| Crystal | Space group | System | Functional | Remark | Result |
|---|---|---|---|---|---|
| monoclinic CaMg2Zn9 (1 0 0) | No. 12 | film 12.7 angstroms in thickness | optB88-vdW | - | mean density of states in a window of roughly ±0.2 eV centred on EF 0.318 states/eV per atom |
| tetragonal Hf5AlPb2 | No. 140 | - | HSE06 | - | mean density of states in a window of roughly ±0.4 eV centred on EF 0.613 states/eV per atom |
| hexagonal PtCu3 (0001) | No. 194 | film 6.3 angstroms in thickness | r²SCAN | doubtful | vacuum work function 5.14 eV |
| tetragonal Mg3Sc12Zr | No. 123 | La substituting for Sc (site 2 of 5), 1-in-24 replacement | r²SCAN | - | substitution energy 0.40 eV |
| trigonal TiNb7Al4C4 | No. 156 | - | PBEsol | - | mean density of states in a window of roughly ±0.4 eV centred on EF 0.373 states/eV per atom; GH 118.7 GPa; isotropic Young's modulus in the Voigt–Reuss–Hill (VRH) scheme 291.3 GPa; C11 322.5 GPa; C12 95.03 GPa; C13 116.4 GPa |
| orthorhombic NpAl4 | No. 74 | - | PBEsol | not the ground state | mean density of states in a window of roughly ±0.2 eV centred on EF 1.711 states/eV per atom; DOS spin polarization near EF 76.95 %; maximum local spin moment 3.438 μ_B |
| Y5Au2Sb | I4/mcm | Ag substituting for Au, 1 in 8 | r²SCAN | - | cell length a 8.086 Å; length of lattice vector c 13.03 Å; average nearest-neighbor distance at the 9-coordinate dopant site 3.076 Å; relative change in mean atomic volume 0.130 % |
| monoclinic Be6Hg2MgZn3Te12 | No. 8 | - | PBEsol | - | enthalpy of formation -0.30 eV/atom |